At the DFT (r2SCAN) level, LiPmS2 (space group R-3m) shows an electron effective mass for density of states calculations of 1.2 m_0, an effective density of states for electrons at T = 300 K of 3.2e+19 per cm³, an energy offset of the second conduction band from the first of 2.86 eV, a hole mass of 0.96 m_0, a hole density-of-states effective mass of 2.1 m_0 and an effective density of states in the valence band at 300 K of 7.4e+19 per cm³. At the DFT (r2SCAN) level, NbPd₂ScSn₂ (space group Pmn2₁) shows an electron effective mass for density of states calculations of 1.5 m_0, an effective density of states for electrons at T = 300 K of 4.7e+19 per cm³, an energy offset of the second conduction band from the first of 0.00 eV, a hole mass of 0.91 m_0, a hole density-of-states effective mass of 1.2 m_0 and an effective density of states in the valence band at 300 K of 3.4e+19 per cm³. At the r2SCAN+rVV10 level, C₁₄H₁₄CdO₈ (space group P-1) shows an electron effective mass for density of states calculations of 5.7 m_0, an effective density of states for electrons at T = 300 K of 3.4e+20 per cm³, an energy offset of the second conduction band from the first of 0.21 eV, a hole mass of 7.2 m_0, a hole density-of-states effective mass of 8.3 m_0 and an effective density of states in the valence band at 300 K of 6e+20 per cm³. According to DFT (r2SCAN), AuK₂O₆Pu (space group I4/mmm) has an electron effective mass for density of states calculations of 10 m_0, an effective density of states for electrons at T = 300 K of 7.9e+20 per cm³, a separation between the lowest conduction band and the next one of the same spin of 0.00 eV, a hole mass of 1.1 m_0, a hole density-of-states effective mass of 3.6 m_0 and an effective density of states in the valence band at 300 K of 1.7e+20 per cm³. At the DFT (r2SCAN) level, Cr₂Na₃S₆Y (space group C2/m) shows an electron effective mass for density of states calculations of 8.8 m_0, an effective density of states for electrons at T = 300 K of 6.6e+20 per cm³, a separation between the lowest conduction band and the next one of the same spin of 0.03 eV, a hole mass of 8.6 m_0, a hole density-of-states effective mass of 11 m_0 and an effective density of states in the valence band at 300 K of 8.9e+20 per cm³. According to r2SCAN+rVV10, S₄SiSn₂ (space group Cm) has an electron effective mass for density of states calculations of 0.80 m_0, an effective density of states for electrons at T = 300 K of 1.8e+19 per cm³, an energy offset of the second conduction band from the first of 0.85 eV, a hole mass of 0.57 m_0, a hole density-of-states effective mass of 0.64 m_0 and an effective density of states in the valence band at 300 K of 1.3e+19 per cm³. At the r2SCAN+rVV10 level, Cl₅In₂Pr (space group Pnma) shows an electron effective mass for density of states calculations of 1.3 m_0, an effective density of states for electrons at T = 300 K of 3.9e+19 per cm³, an energy offset of the second conduction band from the first of 0.00 eV, a hole mass of 0.59 m_0, a hole density-of-states effective mass of 0.64 m_0 and an effective density of states in the valence band at 300 K of 1.3e+19 per cm³. At the r2SCAN+rVV10 level, BiBr₆Cs₂Na (space group P2₁/c) shows an electron effective mass for density of states calculations of 0.95 m_0, an effective density of states for electrons at T = 300 K of 2.3e+19 per cm³, an energy offset of the second conduction band from the first of 0.00 eV, a hole mass of 3.3 m_0, a hole density-of-states effective mass of 7.4 m_0 and an effective density of states in the valence band at 300 K of 5.1e+20 per cm³. At the DFT (r2SCAN) level, Cd₂HLiO₇Se₂ (space group P2₁/c) shows an electron effective mass for density of states calculations of 2.1 m_0, an effective density of states for electrons at T = 300 K of 7.8e+19 per cm³, an energy offset of the second conduction band from the first of 0.00 eV, a hole mass of 6.0 m_0, a hole density-of-states effective mass of 7.3 m_0 and an effective density of states in the valence band at 300 K of 5e+20 per cm³. At the DFT (r2SCAN) level, BaBeO₄Si (space group Cm) shows an electron effective mass for density of states calculations of 0.51 m_0, an effective density of states for electrons at T = 300 K of 9.3e+18 per cm³, an energy offset of the second conduction band from the first of 2.24 eV, a hole mass of 2.0 m_0, a hole density-of-states effective mass of 3.9 m_0 and an effective density of states in the valence band at 300 K of 2e+20 per cm³. According to r2SCAN+rVV10, BF₅Sn (space group Cc) has an electron effective mass for density of states calculations of 4.5 m_0, an effective density of states for electrons at T = 300 K of 2.4e+20 per cm³, an energy offset of the second conduction band from the first of 0.00 eV, a hole mass of 1.9 m_0, a hole density-of-states effective mass of 1.9 m_0 and an effective density of states in the valence band at 300 K of 6.5e+19 per cm³. At the DFT (r2SCAN) level, Rb5SbO4F2 (space group Amm2) shows an electron effective mass for density of states calculations of 0.55 m_0, an effective density of states for electrons at T = 300 K of 1e+19 per cm³, an energy offset of the second conduction band from the first of 2.07 eV, a hole mass of 5.2 m_0, a hole density-of-states effective mass of 12 m_0 and an effective density of states in the valence band at 300 K of 1e+21 per cm³. According to DFT (r2SCAN), O₉Sb₂Sr₄ (space group P2₁/c) has an electron effective mass for density of states calculations of 0.69 m_0, an effective density of states for electrons at T = 300 K of 1.4e+19 per cm³, an energy offset of the second conduction band from the first of 0.03 eV, a hole mass of 36 m_0, a hole density-of-states effective mass of 17 m_0 and an effective density of states in the valence band at 300 K of 1.8e+21 per cm³. At the r2SCAN+rVV10 level, C₂₂H₂₂N₆O₄ (space group P-1) shows an electron effective mass for density of states calculations of 7.3 m_0, an effective density of states for electrons at T = 300 K of 5e+20 per cm³, an energy offset of the second conduction band from the first of 0.01 eV, a hole mass of 17 m_0, a hole density-of-states effective mass of 12 m_0 and an effective density of states in the valence band at 300 K of 1.1e+21 per cm³. At the r2SCAN+rVV10 level, AsCa₂K₂P (space group P4mm) shows an electron effective mass for density of states calculations of 0.31 m_0, an effective density of states for electrons at T = 300 K of 4.3e+18 per cm³, an energy offset of the second conduction band from the first of 0.89 eV, a hole mass of 4.7 m_0, a hole density-of-states effective mass of 6.9 m_0 and an effective density of states in the valence band at 300 K of 4.5e+20 per cm³. According to r2SCAN+rVV10, Tl2Ca2USe6 (space group C2/m) has an electron effective mass for density of states calculations of 25 m_0, an effective density of states for electrons at T = 300 K of 3.2e+21 per cm³, an energy offset of the second conduction band from the first of 0.21 eV, a hole mass of 1.5 m_0, a hole density-of-states effective mass of 4.3 m_0 and an effective density of states in the valence band at 300 K of 2.3e+20 per cm³. According to DFT (r2SCAN), powellite (CaMoO₄) has an electron effective mass for density of states calculations of 3.0 m_0, an effective density of states for electrons at T = 300 K of 1.3e+20 per cm³, an energy offset of the second conduction band from the first of 0.22 eV, a hole mass of 3.1 m_0, a hole density-of-states effective mass of 6.1 m_0 and an effective density of states in the valence band at 300 K of 3.7e+20 per cm³. According to DFT (r2SCAN), BaPd(NO2)4·H2O (space group P21/c) has an electron effective mass for density of states calculations of 8.8 m_0, an effective density of states for electrons at T = 300 K of 6.6e+20 per cm³, an energy offset of the second conduction band from the first of 0.00 eV, a hole mass of 11 m_0, a hole density-of-states effective mass of 11 m_0 and an effective density of states in the valence band at 300 K of 9.8e+20 per cm³. According to r2SCAN+rVV10, C₈H₆O₂ (space group P2₁/c) has an electron effective mass for density of states calculations of 3.6 m_0, an effective density of states for electrons at T = 300 K of 1.7e+20 per cm³, an energy offset of the second conduction band from the first of 0.00 eV, a hole mass of 6.2 m_0, a hole density-of-states effective mass of 6.4 m_0 and an effective density of states in the valence band at 300 K of 4.1e+20 per cm³. According to r2SCAN+rVV10, BaGeSe₂ (space group C2/c) has an electron effective mass for density of states calculations of 1.1 m_0, an effective density of states for electrons at T = 300 K of 3e+19 per cm³, an energy offset of the second conduction band from the first of 0.00 eV, a hole mass of 1.7 m_0, a hole density-of-states effective mass of 2.4 m_0 and an effective density of states in the valence band at 300 K of 9e+19 per cm³. According to DFT (r2SCAN), X2-Er2SiO5 (space group C2/c) has an electron effective mass for density of states calculations of 0.51 m_0, an effective density of states for electrons at T = 300 K of 9.1e+18 per cm³, an energy offset of the second conduction band from the first of 0.66 eV, a hole mass of 3.7 m_0, a hole density-of-states effective mass of 7.3 m_0 and an effective density of states in the valence band at 300 K of 5e+20 per cm³. At the r2SCAN+U level, F₆LiNa₂Ti (space group P2₁/c) shows an electron effective mass for density of states calculations of 21 m_0, an effective density of states for electrons at T = 300 K of 2.5e+21 per cm³, a separation between the lowest conduction band and the next one of the same spin of 0.00 eV, an exchange splitting between the conduction band minima of the two spin channels of 0.65 eV, a hole density-of-states effective mass of 19 m_0 and an effective density of states in the valence band at 300 K of 2.1e+21 per cm³. At the r2SCAN+rVV10 level, Cl₅CsRb₂Sr (space group Immm) shows an electron effective mass for density of states calculations of 0.47 m_0, an effective density of states for electrons at T = 300 K of 8.1e+18 per cm³, an energy offset of the second conduction band from the first of 1.22 eV, a hole mass of 2.7 m_0, a hole density-of-states effective mass of 11 m_0 and an effective density of states in the valence band at 300 K of 9.1e+20 per cm³. According to DFT (r2SCAN), Al₂Cs₂H₆O₇ (space group Aea2) has an electron effective mass for density of states calculations of 0.44 m_0, an effective density of states for electrons at T = 300 K of 7.4e+18 per cm³, an energy offset of the second conduction band from the first of 1.36 eV, a hole mass of 22 m_0, a hole density-of-states effective mass of 18 m_0 and an effective density of states in the valence band at 300 K of 1.8e+21 per cm³. According to DFT (r2SCAN), Pr2MoO6 (space group I41/acd) has an electron effective mass for density of states calculations of 5.3 m_0, an effective density of states for electrons at T = 300 K of 3.1e+20 per cm³, an energy offset of the second conduction band from the first of 0.00 eV, a hole mass of 2.5 m_0, a hole density-of-states effective mass of 9.9 m_0 and an effective density of states in the valence band at 300 K of 7.8e+20 per cm³. At the r2SCAN+U level, AgAsO₅V (space group C2/c) shows an electron effective mass for density of states calculations of 4.8 m_0, an effective density of states for electrons at T = 300 K of 2.6e+20 per cm³, a separation between the lowest conduction band and the next one of the same spin of 0.00 eV, a hole mass of 4.9 m_0, a hole density-of-states effective mass of 6.2 m_0 and an effective density of states in the valence band at 300 K of 3.8e+20 per cm³. According to DFT (r2SCAN), FNb₃O₇ (space group Cmmm) has an electron effective mass for density of states calculations of 1.4 m_0, an effective density of states for electrons at T = 300 K of 4.3e+19 per cm³, an energy offset of the second conduction band from the first of 0.57 eV, a hole mass of 2.4 m_0, a hole density-of-states effective mass of 4.8 m_0 and an effective density of states in the valence band at 300 K of 2.6e+20 per cm³. At the DFT (r2SCAN) level, Ba3AgNb2O9 (space group C2/m) shows an electron effective mass for density of states calculations of 4.7 m_0, an effective density of states for electrons at T = 300 K of 2.5e+20 per cm³, a separation between the lowest conduction band and the next one of the same spin of 2.02 eV, a hole mass of 1.5 m_0, a hole density-of-states effective mass of 4.3 m_0 and an effective density of states in the valence band at 300 K of 2.2e+20 per cm³. At the r2SCAN+rVV10 level, BaLa2Te4 (space group Cmcm) shows an electron effective mass for density of states calculations of 0.64 m_0, an effective density of states for electrons at T = 300 K of 1.3e+19 per cm³, an energy offset of the second conduction band from the first of 0.03 eV, a hole mass of 1.0 m_0, a hole density-of-states effective mass of 1.5 m_0 and an effective density of states in the valence band at 300 K of 4.6e+19 per cm³. At the DFT (r2SCAN) level, CsRb2EuF6 (space group C2/m) shows an electron effective mass for density of states calculations of 24 m_0, an effective density of states for electrons at T = 300 K of 2.9e+21 per cm³, a separation between the lowest conduction band and the next one of the same spin of 3.79 eV, an exchange splitting between the conduction band minima of the two spin channels of 3.73 eV, a hole density-of-states effective mass of 33 m_0 and an effective density of states in the valence band at 300 K of 4.7e+21 per cm³. According to r2SCAN+rVV10, BiMg₃Sb (space group P2₁/m) has an electron effective mass for density of states calculations of 0.50 m_0, an effective density of states for electrons at T = 300 K of 8.8e+18 per cm³, an energy offset of the second conduction band from the first of 0.43 eV, a hole mass of 0.40 m_0, a hole density-of-states effective mass of 0.73 m_0 and an effective density of states in the valence band at 300 K of 1.5e+19 per cm³. At the r2SCAN+U+rVV10 level, TlMgVBr6 (space group C2) shows an electron effective mass for density of states calculations of 1.8 m_0, an effective density of states for electrons at T = 300 K of 6.2e+19 per cm³, a separation between the lowest conduction band and the next one of the same spin of 1.17 eV, an exchange splitting between the conduction band minima of the two spin channels of 1.27 eV, a hole mass of 2.2 m_0 and a hole density-of-states effective mass of 2.5 m_0.